Task: estimate the r2SCAN+D4 result for a neutral Br vacancy in HgC4N2H4Br2 (space group C2/m) (26-atom cell).
Answer: total magnetization of the cell 1 Bohr magnetons and largest atomic spin magnetic moment 0.359 Bohr magnetons

Q: What does HSE06 give for monoclinic Rh₃MgB (space group C2)?
A: The density of electronic states g(E) within roughly 0.4 eV on either side of the Fermi level is 0.505 states/eV per atom.

Q: What does WC give for the orthorhombic SnAuSb₂(100) surface (space group Cmmm) (slab thickness = 11.8 Å)?
A: The density of electronic states g(E) within roughly 0.2 eV on either side of the Fermi level is 0.526 states/eV per atom.

Q: What does r2SCAN give for a neutral As-site vacancy (site 3 of 3) in rhombohedral Al₆InP₄As₃ (space group R3m) (calculated in a cell of 42 atoms)?
A: The average outward relaxation of the first-neighbor shell around the defect is -0.245 Å and the largest host-atom relaxation distance is 0.542 Å.